Computed values

Within WC, ordered In₀.₂₅Ga₀.₅Al₀.₂₅As (P4̄2m) is found to have a computed band gap of 0.3 eV. Within MACE-MPA-0 (machine-learned potential), Pd₂CuV (I4̄m2) is found to have an energy of formation of -0.1 eV/atom. yttrium oxytelluride (Y₂O₂Te) (I4/mmm) was studied in HSE06, where its computed smallest direct gap equals 3.067 eV. Within PBEsol, Li₂SiSe₃ (Cc) is found to have an elastic Debye temperature of 219.5 K.